Calculated properties

compound; system; method; result
Si(111) with an on-top H monolayer (one per top Si) in which Br replaces H at an areal density of 2.6 nm⁻²; recoil ejection of Br from the surface, T = 0 K, cell area A = 1.15 nm², E_recoil = 4.817 eV, outward and ⊥ surface, outermost Br bound to 1 surface Si, single trajectory; r²SCAN molecular dynamics; "Br rise (t = 16.19 fs) 0.53 Å; Br rise (t = 33.79 fs) 1.03 Å; Br rise (t = 55.79 fs) 1.54 Å; Br rise (t = 82.19 fs) 2.02 Å; Br rise (t = 117.39 fs) 2.51 Å"
clean Cu(111) surface after addition of 6.1 Br/nm²; recoil ejection of Br from the surface, outermost surface Br, 3-fold coordinated to Cu, one run after a 3.639 eV kick straight out along the normal, lateral cell area 0.66 nm², 0 K; r²SCAN molecular dynamics; "Br rise (t = 17.52 fs) 0.50 Å; Br rise (t = 38.69 fs) 1.04 Å; Br rise (t = 64.34 fs) 1.57 Å; Br rise (t = 90.43 fs) 2.01 Å; Br rise (t = 126.15 fs) 2.51 Å"